{"formula": "Hf₃Te₂", "sg": "I4/mmm, tetragonal", "case": "wavelength: 633, thickness: 10", "xc": "r²SCAN+D4", "chroma C*": 4, "solar-weighted absorptance of a planar surface [%]": 61, "light transmittance τv for a 10-nm-thick layer [%]": 40, "spectral bandwidth of optical hyperbolicity [eV]": 0.00}
{"formula": "CaPd₂Al₃", "sg": "P6/mmm, hexagonal", "case": "wavelength: 633, thickness: 10", "xc": "GGA-PBE", "chroma C*": 12, "solar-weighted absorptance of a planar surface [%]": 34, "daylight transmittance at a film thickness of 10 nm [%]": 41, "spectral bandwidth of optical hyperbolicity [eV]": 0.00, "reflectance difference between polarizations at 633 nm [points]": 1}
{"formula": "Hg3Se", "sg": "P4/mmm", "case": "wavelength: 633, thickness: 10", "xc": "r²SCAN", "chroma C*": 3, "solar-weighted absorptance of a planar surface [%]": 42, "light transmittance τv for a 10-nm-thick layer [%]": 28, "spectral bandwidth of optical hyperbolicity [eV]": 0.51}
{"formula": "TiReTc", "sg": "P3̄m1, trigonal", "xc": "r²SCAN", "chroma C*": 3, "CIELAB L*": 83, "CIE a*": -1, "CIELAB b*": 3, "smallest principal plasma frequency ħω_p [eV]": 4.63, "solar-weighted absorptance of a planar surface [%]": 34}
{"formula": "PaB₁₂", "sg": "Fm3̄m, cubic", "case": "wavelength: 633, thickness: 10", "xc": "r²SCAN", "chroma C*": 6, "solar-weighted absorptance of a planar surface [%]": 53, "daylight transmittance at a film thickness of 10 nm [%]": 42, "spectral bandwidth of optical hyperbolicity [eV]": 0.00, "reflectance difference between polarizations at 633 nm [points]": 0}
{"formula": "ordered Hg₀.₅Cd₀.₅", "sg": "P6/mmm, hexagonal", "case": "wavelength: 633, thickness: 10", "xc": "r²SCAN", "chroma C*": 7, "solar-weighted absorptance of a planar surface [%]": 21, "light transmittance τv for a 10-nm-thick layer [%]": 17, "spectral bandwidth of optical hyperbolicity [eV]": 0.23}
{"formula": "CaGa₃", "sg": "Pm3̄m, cubic", "case": "wavelength: 633, thickness: 10", "xc": "GGA-PBEsol", "chroma C*": 1, "solar-weighted absorptance of a planar surface [%]": 17, "light transmittance τv for a 10-nm-thick layer [%]": 18, "spectral bandwidth of optical hyperbolicity [eV]": 0.00}
{"formula": "ScMgGe", "sg": "Pnma, orthorhombic", "case": "wavelength: 633, thickness: 10", "xc": "GGA-PBE", "chroma C*": 2, "solar-weighted absorptance of a planar surface [%]": 47, "light transmittance τv for a 10-nm-thick layer [%]": 21, "spectral bandwidth of optical hyperbolicity [eV]": 0.00}